Simulation summary

compound; case; functional; remark; result
reaction Ir(Me-amd)(CO)2* → Ir(Me-amd)(CO)* + CO* on Ir(111) precovered with 7.4 O per nm²; 1.61 nm² cell, Me-amd: N,N'-dimethylacetamidinate; harmonic transition-state theory on rev-vdW-DF2; "this method missed its lab check on clean surfaces' barriers; the barrier may be too high, as the path starts above the reactants' lowest state; may be too fast, as any rise to the separated fragments isn't counted"; "log10 of the forward rate constant in s⁻¹ (200 °C) 6.4; log10 of the forward rate constant in s⁻¹ (300 °C) 7.5; log10 of the forward rate constant in s⁻¹ (400 °C) 8.3; log10 of the reaction probability per collision from the gas (300 °C, if the layer doesn't block it) 0.0"
the reaction HCOOH* → HCOO* + H* on Rh(211) precovered with 1.7 (Cp) per nm²; 1.78 nm² cell; harmonic transition-state theory on rev-vdW-DF2; "this method missed its lab check on clean surfaces' barriers; the search may have missed a lower arrangement of the layer"; "log10 of the forward rate constant in s⁻¹ (200 °C) 11.7; log10 of the forward rate constant in s⁻¹ (300 °C) 12.0; log10 of the forward rate constant in s⁻¹ (400 °C) 12.1; log10 of the backward rate constant in s⁻¹ (300 °C, per site at unit coverages) 3.1"
N2O* → N2* + O* on Ru(0001) at a TMM precoverage of 2.9 nm⁻²; 1.02 nm² cell, tmm: trimethylenemethane; harmonic transition-state theory on rev-vdW-DF2; "this method missed its lab check on clean surfaces' barriers; the saddle has no imaginary mode on a rigid slab; the saddle is mainly another motion than the bond's breaking"; "log10 of the forward rate constant in s⁻¹ (200 °C) 10.5; log10 of the forward rate constant in s⁻¹ (300 °C) 11.1; log10 of the forward rate constant in s⁻¹ (400 °C) 11.4; log10 of the backward rate constant in s⁻¹ (300 °C, per site at unit coverages) -11.1; log10 of the reaction probability per collision from the gas (300 °C, if the layer doesn't block it) 0.0"